Simulation summary

- bare amorphous Al2O3, surface Al atom (bonded to 4 O, and to Cl of the adsorbate; 1.0 Å below the adsorbate-free surface's top heavy atom) beside intact adsorbed HfCl4, coverage 0.90 per nm²: PBEsol ΔSCF on r2SCAN+rVV10 geometries (remark: its lab check passed, but had no case like this; one small patch, and a learned potential made the glass; its calibration, in a metal, may not carry over; at best metastable, as a reacted form is lower) Al 2p3/2 XPS peak position on a binding-energy scale zeroed at the adsorbate-free surface's vacuum level and calibrated with one measured line 80.28 eV